Computed values

rev-vdW-DF2 run on pristine Cu(100), ordered monolayer of the thiol C6H6S (R-SH → RS* + ½ H2, R = phenyl), 5.26 molecules per nm², 2 per cell (remark: not checked against measurements) finished: WF of the uncoated surface = 4.81 eV
r2SCAN+rVV10 on rev-vdW-DF2 geometries run on pristine Au(111), ordered monolayer of the thiol C6HF5S (R-SH → RS* + ½ H2, R = pentafluorophenyl), 2.75 molecules per nm², 1 per cell (remark: not checked against measurements; without the herringbone reconstruction) finished: WF of the uncoated surface = 5.28 eV
r2SCAN+rVV10 on rev-vdW-DF2 geometries run on pristine Mo(110), ordered monolayer of the carboxylic acid C9H18O2 (R-COOH → RCOO* + ½ H2, R = octyl), 4.09 molecules per nm², 2 per cell (remark: not checked against measurements) finished: WF of the uncoated surface = 4.77 eV
optB88-vdW on rev-vdW-DF2 geometries run on pristine Ru(0001), ordered monolayer of the phosphonic acid C11H25O3P (R-PO(OH)2 → RPO3H* + ½ H2, R = undecyl), 3.97 molecules per nm², 1 per cell (remark: not checked against measurements; noisy by about 0.05 eV) finished: WF of the uncoated surface = 5.32 eV